Computed values

According to r2SCAN+rVV10, Ba3PtS2 (space group Immm) has an electron effective mass along the a axis of 0.47 mₑ, an electron m* (∥ b) of 0.83 mₑ and a m_e* along c of 2.2 mₑ.

At the r2SCAN+rVV10 level, Ba2GeO2Te2 (space group P21/m) shows a dE_g/dP of -109 meV/GPa, a calculated band gap volume deformation potential of 4.39 eV, a calculated volume deformation potential of the minimum direct band gap of 4.34 eV and a bulk modulus B of 40.2 GPa.

According to DFT-r2SCAN, Ta3VCr8 (space group P3m1) has a bulk modulus K of 255 GPa.

At the r2SCAN+rVV10 level, BaCdSb2 (space group I4/mmm) shows a DOS at E_F with SOC of 0.14 per eV per atom.

At the DFT-r2SCAN level, Fe2Co (space group Cmcm) shows a saturation magnetic polarisation J_s of 2.49 T and a degree of spin polarisation at the Fermi energy of -24 %. When Fe2Co (phase not stated) is measured, the saturation magnetisation is 2.43 T (298 K, saturation induction, approximate composition).

According to DFT-r2SCAN, TiNi2In5 (space group I4/mmm) has an average Bader charge of Ti of 1.05 e, an average Bader charge of Ni of -0.38 e and an average Bader charge of In of -0.06 e.

At the r2SCAN+rVV10 level, Fr2P2S6 (space group Immm) shows an average Bader charge of Fr of 0.84 e, an average Bader charge of P of 1.73 e and an average Bader charge of S of -0.86 e.

At the r2SCAN+rVV10 level, Ba2HfS4 (space group I4/mmm) shows an elastic stiffness C11 of 136 GPa, an elastic stiffness C12 of 26.4 GPa, an elastic stiffness C13 of 32.2 GPa, an elastic stiffness C33 of 123 GPa, an elastic stiffness C44 of 23.8 GPa and an elastic stiffness C66 of 29.8 GPa.